DFT results

compound, space group, theory, result
Bi₅InSr₈, "I-4, #82", r²SCAN+rVV10, saturation magnetisation μ_0M_s 0.045 T; spin polarization at EF 100 %
C₁₄H₁₄N₂O, "P-1, #2", r²SCAN+rVV10, single-crystal elastic constant C45 -0.9 GPa; single-crystal elastic constant C46 0.4 GPa; single-crystal elastic constant C56 1.3 GPa
Fe4Pd5Ag, P4/mmm, DFT-r2SCAN, Vzz(Ag) -0.74 ×10²¹ V/m²; asymmetry parameter of the electric field gradient at Ag 0.00
In₆Pt₃Ca, "P2₁/m, #11", DFT-r2SCAN, enthalpy of formation -0.62 eV atom⁻¹
Cs2NpI4Cl2, C2/m, r²SCAN+rVV10, "hole mass mh at 14 degrees from [101] 1.6 m0; b-axis hole mass mh,b 3.0 m0; hole mass mh at 23 degrees from [10−1] 4.0 m0"
SrIr4In6, I-42m, DFT-r2SCAN, bulk resistivity times mean free path along the axis where the product is largest 28.9 ×10⁻¹⁶ Ω m²
TlC₃ON₃, "C2/c, #15", DFT-r2SCAN, conduction-band effective mass 3.70 m0
Sn₄AuRh, "P4/mmm, #123", DFT-r2SCAN, "ħω_p (intraband, unscreened) 5.51 eV; minimum unscreened plasma energy over polarizations 5.34 eV; energy of the lowest plasmon mode 14.07 eV; LSPR quality factor −ε′/ε″ (λ = 633 nm) 0.20; absorptance averaged over the solar spectrum in the opaque limit 36 %; light transmittance τv of a 10 nm layer 20 %"
SnCuSm, "P6₃/mmc, #194", DFT-r2SCAN, width of the hyperbolic frequency range 0.12 eV; absorptive part ε2 of the interband dielectric function averaged from 800 to 2500 nm 28
SnGaRh₃Ca, "P-6m2, #187", DFT-r2SCAN, density of states at the Fermi level with spin-orbit coupling 0.53 per eV per atom
Fe4Rh2Pd3, P-3m1, DFT-r2SCAN, Fe 3d partial density of states at the Fermi level per eV per Fe atom 0.80; Rh 4d partial density of states at the Fermi level per eV per Rh atom 0.48; Pd 4d partial density of states at the Fermi level per eV per Pd atom 0.43
KNaPdH4, I-4m2, r²SCAN shifted to the HSE06 gap, refractive index perpendicular to the c axis at 589 nm 1.85; index of refraction for c-polarized light (589 nm) 1.83